Computed values

Q: What does rev-vdW-DF2 give for acac/Ni₂Al₃(101̄1) (Al-terminated) (1.93 nm² cell, acac: acetylacetonate) (remark: not checked against measurements)?
A: The mean formation energy per adsorbate (0.5 per nm², against CH4(g), H2O(g) and H2(g)) is 2.09 eV, the mean formation energy per adsorbate (1.0 per nm², against CH4(g), H2O(g) and H2(g)) is 2.04 eV, the mean formation energy per adsorbate (1.6 per nm², against CH4(g), H2O(g) and H2(g)) is 2.05 eV, the mean formation energy per adsorbate (2.1 per nm², against CH4(g), H2O(g) and H2(g)) is 2.03 eV, the mean formation energy per adsorbate (2.6 per nm², against CH4(g), H2O(g) and H2(g)) is 2.29 eV and the mean formation energy per adsorbate (3.1 per nm², against CH4(g), H2O(g) and H2(g)) is 2.46 eV.

Task: estimate the RPBE//rev-vdW-DF2 result for an adlayer of acac on the Al/Ru-terminated RuAl(110) surface (1.01 nm² cell, acac: acetylacetonate) (remark: not checked against measurements; the surface itself rearranges).
Answer: mean formation energy per adsorbate (4.9 per nm², against CH4(g), H2O(g) and H2(g)) 7.44 eV

Q: What does optB88-vdW//rev-vdW-DF2 give for atomic Al adlayer on Rh(100) (surface cell area 1.16 nm²) (remark: not checked against measurements)?
A: The mean formation energy per adsorbate (0.9 per nm², against Al(s)) is -1.82 eV, the mean formation energy per adsorbate (3.4 per nm², against Al(s)) is -1.78 eV, the mean formation energy per adsorbate (5.2 per nm², against Al(s)) is -1.74 eV, the mean formation energy per adsorbate (6.9 per nm², against Al(s)) is -1.75 eV, the mean formation energy per adsorbate (8.6 per nm², against Al(s)) is -1.70 eV and the mean formation energy per adsorbate (10.3 per nm², against Al(s)) is -1.61 eV.

Q: What does RPBE//rev-vdW-DF2 give for the NH-covered Al/Cu-terminated η2-CuAl(001) surface (axes b < c < a) (surface cell area 1.23 nm²) (remark: not checked against measurements; the surface itself rearranges; at best metastable in rev-vdW-DF2)?
A: The mean formation energy per adsorbate (8.9 per nm², against NH3(g) and H2(g)) is -0.23 eV.

Q: What does r²SCAN+rVV10//rev-vdW-DF2 give for an adlayer of Me-amd on Al/Cu-terminated θ-CuAl2(101) (1.88 nm² cell, Me-amd: N,N'-dimethylacetamidinate) (remark: not checked against measurements)?
A: The mean formation energy per adsorbate (0.5 per nm², against CH4(g), NH3(g) and H2(g)) is 3.35 eV, the mean formation energy per adsorbate (1.1 per nm², against CH4(g), NH3(g) and H2(g)) is 3.37 eV, the mean formation energy per adsorbate (2.1 per nm², against CH4(g), NH3(g) and H2(g)) is 3.44 eV, the mean formation energy per adsorbate (2.7 per nm², against CH4(g), NH3(g) and H2(g)) is 3.55 eV and the mean formation energy per adsorbate (3.2 per nm², against CH4(g), NH3(g) and H2(g)) is 3.64 eV.

Task: estimate the rev-vdW-DF2 result for atomic N adlayer on Ir(100) (surface cell area 1.19 nm²) (remark: lies above a mixture of thinner and denser layers in rev-vdW-DF2).
Answer: mean formation energy per adsorbate (3.4 per nm², against N2(g)) -0.19 eV